DFT results

the gas-phase protolysis Ir(acac)(cod) + HI → Ir(cod)I + Hacac (Hacac: acetylacetone (enol), acac: acetylacetonate, cod: 1,5-cyclooctadiene) was studied in ωB97X-D3(BJ), where its activation entropy at 298 K and 1 bar relative to the separated reactants on the singlet surface equals -145.6 J/(mol K) and its ΔE_ZPE (singlet TS minus separated reactants) equals -0.3 kJ mol⁻¹.
Within ωB97X-D3(BJ), the formation of SiCl(CH3)2(N(CH3)2) and SiH3CH3 from SiCl(CH3)3 and SiH3N(CH3)2 by gas-phase ligand exchange is found to have an activation entropy at 298 K and 1 bar relative to the separated reactants on the singlet surface of -212.7 J/(mol K) and a ΔE_ZPE (singlet TS minus separated reactants) of 13.8 kJ mol⁻¹.
the addition reaction WO2Cl2 + HI → WO(OH)Cl2I in the gas phase was studied in ωB97X-D3(BJ), where its activation entropy at 298 K and 1 bar relative to the separated reactants on the singlet surface equals -147.1 J/(mol K) and its ΔE_ZPE (singlet TS minus separated reactants) equals -0.3 kJ mol⁻¹.
WBr5 + SiH4 → W(SiH3)Br4 + HBr (silylation, gas phase) was studied in ωB97X-D3(BJ) (remark: a structure keeps a stray imaginary mode), where its activation entropy ΔS‡ at 298 K and 1 bar for the doublet pathway from isolated reactants equals -130.7 J/(mol K) and its zero-point vibrational energy contribution to the enthalpy of activation from separated reactants along the doublet path equals -2.1 kJ mol⁻¹.
Within ωB97X-D3(BJ), the gas-phase formation of RhH(acac)(OH)(CO) from Rh(acac)(CO) and H2O via oxidative addition (acac: acetylacetonate) is found to have an activation entropy at 298 K and 1 bar relative to the separated reactants on the singlet surface of -154.0 J/(mol K) and a ΔE_ZPE (singlet TS minus separated reactants) of 0.0 kJ mol⁻¹.
Within ωB97X-D3(BJ), the gas-phase reaction Hf(CH3O)3Cp + Si(OH)(CH3)(OSiH3)2 → Hf(OSi(CH3)(OSiH3)2)(CH3O)3 + CpH (second reactant: a molecular model of a silanol beside a methyl; surface modeled: a low-k organosilicate) (remark: another of the model's groups binds in the highest saddle, which may lie too low) is found to have an activation entropy at 298 K and 1 bar relative to the separated reactants on the singlet surface of -254.4 J/(mol K) and a ΔE_ZPE (singlet TS minus separated reactants) of -4.0 kJ mol⁻¹.
Within ωB97X-D3(BJ), the homogeneous gas reaction in which Co(CO)3 oxidatively adds H2O to afford CoH(OH)(CO)3 is found to have an activation entropy ΔS‡ at 298 K and 1 bar for the doublet pathway from isolated reactants of -125.6 J/(mol K) and a zero-point vibrational energy contribution to the enthalpy of activation from separated reactants along the doublet path of -4.8 kJ mol⁻¹.
Within ωB97X-D3(BJ) (ωB97X-V for some structures), the ligand redistribution WOCl4(g) + Zn(C2H5)2(g) → WO(C2H5)Cl3(g) + Zn(C2H5)Cl(g) is found to have an activation entropy at 298 K and 1 bar relative to the separated reactants on the singlet surface of -188.2 J/(mol K) and a ΔE_ZPE (singlet TS minus separated reactants) of 1.3 kJ mol⁻¹.
the ligand redistribution SiF4(g) + AlH3(g) → SiHF3(g) + AlH2F(g) was studied in ωB97X-D3(BJ), where its activation entropy at 298 K and 1 bar relative to the separated reactants on the singlet surface equals -137.6 J/(mol K) and its ΔE_ZPE (singlet TS minus separated reactants) equals 13.3 kJ mol⁻¹.
the gas-phase silylation RuCl2(CO)3 + Si2H6 → Ru(SiH3)Cl(CO)3 + SiH3Cl was studied in ωB97X-D3(BJ), where its activation entropy at 298 K and 1 bar relative to the separated reactants on the singlet surface equals -190.2 J/(mol K) and its ΔE_ZPE (singlet TS minus separated reactants) equals 11.0 kJ mol⁻¹.
Within ωB97X-D3(BJ), the gas-phase protolysis ZrF4 + HCOOH → Zr(HCOO)F3 + HF is found to have an activation entropy at 298 K and 1 bar relative to the separated reactants on the singlet surface of -157.1 J/(mol K) and a ΔE_ZPE (singlet TS minus separated reactants) of 0.6 kJ mol⁻¹.
Within ωB97X-D3(BJ), the gas-phase oxidative addition Co(CO)3 + CH3CH2I → Co(C2H5)I(CO)3 is found to have an activation entropy ΔS‡ at 298 K and 1 bar for the doublet pathway from isolated reactants of -166.8 J/(mol K) and a zero-point vibrational energy contribution to the enthalpy of activation from separated reactants along the doublet path of -1.2 kJ mol⁻¹.
the gas-phase reaction MoF6 + Si(NH2)(OSiH3)3 → Mo(NHSi(OSiH3)3)F5 + HF (second reactant: a molecular model of an amino group on oxide; surface modeled: silicon oxynitride) was studied in ωB97X-D3(BJ), where its activation entropy at 298 K and 1 bar relative to the separated reactants on the singlet surface equals -207.6 J/(mol K) and its ΔE_ZPE (singlet TS minus separated reactants) equals 2.7 kJ mol⁻¹.
the homogeneous gas reaction in which Mo(CO)5 oxidatively adds HCl to afford MoHCl(CO)5 was studied in ωB97X-D3(BJ), where its activation entropy at 298 K and 1 bar relative to the separated reactants on the singlet surface equals -131.6 J/(mol K) and its ΔE_ZPE (singlet TS minus separated reactants) equals -1.5 kJ mol⁻¹.
Within ωB97X-D3(BJ), the homogeneous gas reaction in which Ru(CO)4 oxidatively adds NH3 to afford RuH(NH2)(CO)4 is found to have an activation entropy at 298 K and 1 bar relative to the separated reactants on the singlet surface of -147.8 J/(mol K) and a ΔE_ZPE (singlet TS minus separated reactants) of -3.5 kJ mol⁻¹.
Within ωB97X-D3(BJ), the gas-phase reaction Si(CH3)3(NHSi(CH3)3) + cyclo[OSiH2OSiH2OSiH2OSiH2] → Si(CH3)3(NHSiH2OSiH2OSiH2OSiH2OSi(CH3)3) (second reactant: a molecular model of a siloxane ring of four Si; surface modeled: silica) is found to have an activation entropy at 298 K and 1 bar relative to the separated reactants on the singlet surface of -236.0 J/(mol K) and a ΔE_ZPE (singlet TS minus separated reactants) of 12.8 kJ mol⁻¹.
the vapor-phase abstraction reaction of TaI5 with hydrogen atoms producing TaI4 and HI was studied in ωB97X-D3(BJ), where its activation entropy ΔS‡ at 298 K and 1 bar for the doublet pathway from isolated reactants equals -74.2 J/(mol K) and its zero-point vibrational energy contribution to the enthalpy of activation from separated reactants along the doublet path equals 2.1 kJ mol⁻¹.
the gas-phase silylation Rh(acac)3 + SiH4 → Rh(SiH3)(acac)2 + Hacac (Hacac: acetylacetone (enol), acac: acetylacetonate) was studied in ωB97X-D3(BJ), where its activation entropy at 298 K and 1 bar relative to the separated reactants on the singlet surface equals -132.3 J/(mol K) and its ΔE_ZPE (singlet TS minus separated reactants) equals -1.1 kJ mol⁻¹.
Within ωB97X-D3(BJ), the gas-phase reaction RuO4 + Si(OH)(NH2)3 → RuO3(OSi(NH2)3)(OH) (second reactant: a molecular model of a silanol on nitride; surface modeled: silicon nitride) is found to have an activation entropy at 298 K and 1 bar relative to the separated reactants on the singlet surface of -168.4 J/(mol K) and a ΔE_ZPE (singlet TS minus separated reactants) of -5.4 kJ mol⁻¹.
Within ωB97X-D3(BJ), the gas-phase silylation TiI4 + Si2H6 → Ti(SiH3)I3 + SiH3I is found to have an activation entropy at 298 K and 1 bar relative to the separated reactants on the singlet surface of -167.9 J/(mol K) and a ΔE_ZPE (singlet TS minus separated reactants) of 5.9 kJ mol⁻¹.
Within ωB97X-D3(BJ), the reaction of SiH(CH3)3 with N2H4 to form SiH(CH3)2(NHNH2) and CH4 in the gas phase is found to have an activation entropy at 298 K and 1 bar relative to the separated reactants on the singlet surface of -151.2 J/(mol K) and a ΔE_ZPE (singlet TS minus separated reactants) of -6.6 kJ mol⁻¹.
the gas-phase silylation Al(CH3CH(CH3)O)(CH3)2 + Si2H6 → Al(SiH3)(CH3)2 + SiH3OCH(CH3)2 was studied in ωB97X-D3(BJ), where its activation entropy at 298 K and 1 bar relative to the separated reactants on the singlet surface equals -202.3 J/(mol K) and its ΔE_ZPE (singlet TS minus separated reactants) equals 9.6 kJ mol⁻¹.
Within ωB97X-D3(BJ), the reaction of SiH2Cl2 with H2O2 to form SiH2ClOOH and HCl in the gas phase is found to have an activation entropy at 298 K and 1 bar relative to the separated reactants on the singlet surface of -162.2 J/(mol K) and a ΔE_ZPE (singlet TS minus separated reactants) of -3.8 kJ mol⁻¹.
the gas-phase abstraction Co(tmeda)Cl2 + CH3 → Co(tmeda)Cl + CH3Cl (tmeda: tetramethylethylenediamine) was studied in ωB97X-D3(BJ), where its S(TS) − S(separated reactants) at 298 K and 1 bar on the triplet path equals -159.8 J/(mol K) and its ZPE(TS) − ZPE(separated reactants) for the triplet channel equals 14.1 kJ mol⁻¹.
Within ωB97X-D3(BJ) (ωB97X-V for some structures), the gas-phase oxidative addition Ru(C6H6) + H2O → RuH(C6H6)(OH) is found to have an activation entropy at 298 K and 1 bar relative to the separated reactants on the singlet surface of -137.2 J/(mol K) and a ΔE_ZPE (singlet TS minus separated reactants) of -2.1 kJ mol⁻¹.
Within ωB97X-D3(BJ), the reaction of WCl6 with HCOOH to form W(HCOO)Cl5 and HCl in the gas phase is found to have an activation entropy at 298 K and 1 bar relative to the separated reactants on the singlet surface of -163.6 J/(mol K) and a ΔE_ZPE (singlet TS minus separated reactants) of -5.7 kJ mol⁻¹.
the addition reaction WOCl4 + H2 → WH(OH)Cl4 in the gas phase was studied in ωB97X-D3(BJ), where its activation entropy at 298 K and 1 bar relative to the separated reactants on the singlet surface equals -111.1 J/(mol K) and its ΔE_ZPE (singlet TS minus separated reactants) equals 11.0 kJ mol⁻¹.
the gas-phase reaction Ru(C2H5)Cp(CO)2 + Si(OH)4 → Ru(OSi(OH)3)(C2H5)(CO)2 + CpH (second reactant: a molecular model of a silanol, in a model with no Si-H; surface modeled: silica) was studied in ωB97X-D3(BJ) (remark: another of the model's groups binds in the highest saddle, which may lie too low), where its activation entropy at 298 K and 1 bar relative to the separated reactants on the singlet surface equals -205.5 J/(mol K) and its ΔE_ZPE (singlet TS minus separated reactants) equals -7.2 kJ mol⁻¹.
Within ωB97X-D3(BJ), the gas-phase protolysis MoH2Cp2 + HI → MoH2CpI + CpH is found to have an activation entropy at 298 K and 1 bar relative to the separated reactants on the singlet surface of -140.7 J/(mol K) and a ΔE_ZPE (singlet TS minus separated reactants) of 15.0 kJ mol⁻¹.
Within ωB97X-D3(BJ), the gas-phase reaction H2O + cyclo[NHSiH2NHSiH2] → NH2SiH2NHSiH2OH (second reactant: a molecular model of a silazane ring of two Si; surface modeled: silicon nitride) (remark: a structure keeps a stray imaginary mode) is found to have an activation entropy at 298 K and 1 bar relative to the separated reactants on the singlet surface of -151.4 J/(mol K) and a ΔE_ZPE (singlet TS minus separated reactants) of 7.2 kJ mol⁻¹.
Within ωB97X-D3(BJ), the gas-phase reaction Si(CH3)3(N(CH3)2) + SiF(OH)(OSiH3)2 → Si(CH3)3(OSiF(OSiH3)2) + HN(CH3)2 (second reactant: a molecular model of a silanol beside a fluoride; surface modeled: silica) is found to have an activation entropy at 298 K and 1 bar relative to the separated reactants on the singlet surface of -231.7 J/(mol K) and a ΔE_ZPE (singlet TS minus separated reactants) of 15.1 kJ mol⁻¹.
Within ωB97X-D3(BJ), the reaction of HfCl4 with HI to form HfCl3I and HCl in the gas phase is found to have an activation entropy at 298 K and 1 bar relative to the separated reactants on the singlet surface of -133.4 J/(mol K) and a ΔE_ZPE (singlet TS minus separated reactants) of -2.6 kJ mol⁻¹.